Simulation summary

| formula | space group | case | theory | remark | quadrupole coupling eQVzz/h of ⁷⁵As [MHz] | field-gradient asymmetry η | net spin on the atom (in its Voronoi cell) [electrons] | net s spin on the atom (in its PAW sphere) [electrons] | net p spin on the atom (in its PAW sphere) [electrons] | net d spin on the atom (in its PAW sphere) [electrons] |
|---|---|---|---|---|---|---|---|---|---|---|
| zinc-blende gallium arsenide | F-43m | pair made of a Sn-for-Ga substitution and a H interstitial, charge +1, spin 1/2, about C3v symmetry, nucleus: As with 3 Ga at 2.47 Å and 1 Sn at 2.60 Å, 2.6 Å from the atom with the most spin, mean of 3 alike | HSE06 | this charge is never the stable one | 66.1 | 0.04 | 0.073 | 0.002 | 0.037 | 0.001 |